Calculated properties

tetragonal MgGe2O3 (P4mm, tetragonal), constrained to the MgSn2O3 lattice
functional: HSE06@PBE
calculated minimum direct energy gap: 2.617 eV

tetragonal ordered Al0.5Ga0.5N (P4/mmm, tetragonal)
functional: HSE06@PBE
calculated minimum direct energy gap: 3.447 eV

monoclinic zinc metasilicate (C2/m, monoclinic), [010] axis strained by -2.25%, remaining dimensions unchanged
functional: HSE06@PBE
calculated minimum direct energy gap: 4.864 eV

monoclinic ordered Ge1.5Si1.5N4 (Pm, monoclinic), -3% (001) biaxial strain
functional: GGA-PBE
calculated minimum direct energy gap: 3.197 eV

CaCdCl4, sheet
functional: PW91
calculated minimum direct energy gap: 4.087 eV

GeSi3O8 (C2), -2.4% uniaxial strain along [100], other dimensions held
functional: HSE06@PBE
calculated minimum direct energy gap: 6.570 eV

AlGaPAs (Pmm2)
functional: PBE0@PBE
calculated minimum direct energy gap: 2.754 eV

Li3Cl2Br (P-6m2)
functional: HSE06
calculated minimum direct energy gap: 5.735 eV

hexagonal HfSiC2 (P63mc, hexagonal)
functional: GGA-PBEsol
calculated minimum direct energy gap: 0.875 eV

NaBaIn3P4 (P-43m)
functional: HSEsol
remark: doubtful: the step to a band edge, which was taken from another method's bands, may not hold here
calculated minimum direct energy gap: 0.553 eV

hexagonal TiSiC2 (P63mc, hexagonal)
functional: HSEsol
calculated minimum direct energy gap: 1.702 eV

orthorhombic ordered W0.75Mo0.25O3 (Pmm2, orthorhombic), +2.4% [010] uniaxial strain
functional: PBE0@PBE
calculated minimum direct energy gap: 2.576 eV

tetragonal zinc thiogallate (I-42m, tetragonal)
functional: LDA
calculated minimum direct energy gap: 1.838 eV

monoclinic SnPI (Cm, monoclinic)
functional: HSE06@PBE
calculated minimum direct energy gap: 1.076 eV

trigonal YLuO3 (P3m1, trigonal)
functional: GW (G0W0@PBE)
remark: doubtful: the result may have an error that comes from the set-up or the analysis
calculated minimum direct energy gap: 4.460 eV

rhombohedral ordered Cd0.5Zn0.5O (R-3m, rhombohedral)
functional: HSE06
calculated minimum direct energy gap: 1.567 eV